First-principles data

Calculations on tetragonal NbFe2Al in P4/mmm with HSE yield a density of states within about 0.2 eV of the Fermi level of 0.136 states/eV per atom, a shear modulus (Hill average) of 149.3 GPa, a Young's modulus (Hill average) of 364.1 GPa, an elastic constant C11 of 423.6 GPa, an elastic constant C12 of 131.7 GPa and an elastic constant C13 of 103.4 GPa. With r2SCAN+SOC, we obtain for monoclinic Rh3ReAs4 in Pm (-2% biaxial strain in the (001) plane) a density of states within about 0.2 eV of the Fermi level of 0.446 states/eV per atom.